DFT results

PaS2I [Pmmn] (at 600 K) was studied in r2SCAN+rVV10, where its median group speed of heat-carrying modes in the direction of poorest heat conduction equals 0.89 km/s and its median lifetime of heat-carrying phonons along the direction of lowest thermal conductivity equals 12 ps.

Ca$_2$Cu$_2$ZrS$_5$ [C2/m, No. 12] (300 K) was studied in r2SCAN meta-GGA, where its κ-weighted median phonon group velocity for transport along the most conductive direction equals 2.1 km/s and its median lifetime of heat-carrying phonons along the direction of highest thermal conductivity equals 2.6 ps.

Th2N2Te [I4/mmm] (at 600 K) was studied in r2SCAN meta-GGA, where its κ-weighted median phonon group velocity for transport along the most conductive direction equals 1.9 km/s and its median lifetime of heat-carrying phonons along the direction of highest thermal conductivity equals 4.1 ps.

AgAlP$_2$S$_6$ [C2, No. 5] (300 K) was studied in r2SCAN+rVV10, where its median group speed of heat-carrying modes in the direction of poorest heat conduction equals 1.5 km/s and its median lifetime of heat-carrying phonons along the direction of lowest thermal conductivity equals 33 ps.

LaInS$_3$ [P2$_1$/m, No. 11] (600 K) was studied in r2SCAN+rVV10, where its median group speed of heat-carrying modes in the direction of poorest heat conduction equals 1.2 km/s and its median lifetime of heat-carrying phonons along the direction of lowest thermal conductivity equals 6.3 ps.

Within r2SCAN+U, BaFe$_2$(PO$_4$)$_2$ [P1, No. 1] (300 K) is found to have a median group speed of heat-carrying modes in the direction of poorest heat conduction of 1.7 km/s and a median lifetime of heat-carrying phonons along the direction of lowest thermal conductivity of 7.5 ps.

Within r2SCAN meta-GGA, InIrSe$_3$ [C2/m, No. 12] (600 K) is found to have a κ-weighted median phonon group velocity for transport along the most conductive direction of 1.7 km/s and a median lifetime of heat-carrying phonons along the direction of highest thermal conductivity of 27 ps.

NaCr$_3$O$_8$ [C2/m, No. 12] (300 K) was studied in r2SCAN+U, where its κ-weighted median phonon group velocity for transport along the most conductive direction equals 2.8 km/s and its median lifetime of heat-carrying phonons along the direction of highest thermal conductivity equals 3.1 ps.

Within r2SCAN+rVV10, Mg$_2$Al$_2$Se$_4$S [P-3m1, No. 164] (300 K) is found to have a κ-weighted median phonon group velocity for transport along the most conductive direction of 2.0 km/s and a median lifetime of heat-carrying phonons along the direction of highest thermal conductivity of 9.0 ps.

Within r2SCAN+rVV10, Gd$_2$Cl$_3$ [C2/m, No. 12] (300 K) is found to have a κ-weighted median phonon group velocity for transport along the most conductive direction of 1.4 km/s and a median lifetime of heat-carrying phonons along the direction of highest thermal conductivity of 15 ps.

Ba2ScInS5 [Cmc21] (at 600 K) was studied in r2SCAN+rVV10, where its median group speed of heat-carrying modes in the direction of poorest heat conduction equals 1.7 km/s and its median lifetime of heat-carrying phonons along the direction of lowest thermal conductivity equals 8.6 ps.

Within r2SCAN+rVV10, TaO$_2$I [Cmcm, No. 63] (300 K) is found to have a κ-weighted median phonon group velocity for transport along the most conductive direction of 4.2 km/s and a median lifetime of heat-carrying phonons along the direction of highest thermal conductivity of 7.0 ps.

Pr2Ta2O7Cl2 [C2/m] (at 300 K) was studied in r2SCAN meta-GGA, where its median group speed of heat-carrying modes in the direction of poorest heat conduction equals 1.9 km/s and its median lifetime of heat-carrying phonons along the direction of lowest thermal conductivity equals 16 ps.

ZnCo$_4$O$_8$ [C2/m, No. 12] (300 K) was studied in r2SCAN+U, where its median group speed of heat-carrying modes in the direction of poorest heat conduction equals 3.0 km/s and its median lifetime of heat-carrying phonons along the direction of lowest thermal conductivity equals 9.0 ps.

Pr$_3$UO$_6$Cl$_3$ [P6$_3$/m, No. 176] (300 K) was studied in r2SCAN meta-GGA, where its κ-weighted median phonon group velocity for transport along the most conductive direction equals 1.9 km/s and its median lifetime of heat-carrying phonons along the direction of highest thermal conductivity equals 5.2 ps.

Within r2SCAN+rVV10, xilingolite (Pb$_3$Bi$_2$S$_6$) (300 K) is found to have a median group speed of heat-carrying modes in the direction of poorest heat conduction of 0.78 km/s and a median lifetime of heat-carrying phonons along the direction of lowest thermal conductivity of 9.4 ps.